{"formula": "Ti3Nb", "sg": "Amm2", "lab value": "Ti3Nb (phase not stated): band gap = 0 eV (a metal, no gap)", "xc": "GGA-PBEsol", "theoretical energy band gap [eV]": 0.00}
{"formula": "Mg2CdZn3O6", "sg": "Cm", "case": "-2.25% uniaxial strain along [001], other dimensions held", "xc": "vdW-DF-cx", "theoretical energy band gap [eV]": 1.24}
{"formula": "rhombohedral HgO6Sn2Zn", "sg": "#146", "case": "biaxially strained by +1.2% in the (0001) plane", "xc": "HSE06@PBE", "theoretical energy band gap [eV]": 1.89}
{"formula": "CsNbO3", "sg": "Pm-3m", "xc": "AM05", "theoretical energy band gap [eV]": 1.32}
{"formula": "BiSbTe3", "case": "two-dimensional (2D) nanosheet", "xc": "HSE06 hybrid DFT", "theoretical energy band gap [eV]": 1.13}
{"formula": "Cd4SeTe3", "sg": "P3m1", "case": "+2% biaxial strain in the (0001) plane, other dimensions held", "xc": "GLLB-SC", "theoretical energy band gap [eV]": 0.86}
{"formula": "orthorhombic O4SnZr", "sg": "#65", "case": "biaxially strained by -1% in the (010) plane", "xc": "GW (G0W0@LDA)", "theoretical energy band gap [eV]": 4.10}
{"formula": "tetragonal Ga2PSb", "sg": "#115", "case": "constrained to the Ga2AsSb lattice", "xc": "GGA-PBEsol", "theoretical energy band gap [eV]": 0.00}